Simulation summary

When a (11-20) slab of LuBiO3 (space group R3c) (11.8 Å thick) is calculated with GGA-PBEsol, the surface energy is 1.07 J/m2. We ran HSE06 on the (001) surface of CrRh2Te4 (space group C2/m) (17.8 Å film) (remark: doubtful) and found that its work function is 4.96 eV. We ran PET-OMat-S (machine-learned potential) on Co substituting for Ni (13-fold site) in Ni8N (space group Fm-3m) (1 in 32) and found that its substitution energy is 0.03 eV. When EuZn2 (space group Imma) is calculated with r²SCAN, the density of states within about 0.4 eV of the Fermi level is 1.692 states/eV per atom, the spin polarisation near the Fermi level is 67.26 % and the largest spin moment on one atom is 6.902 μB.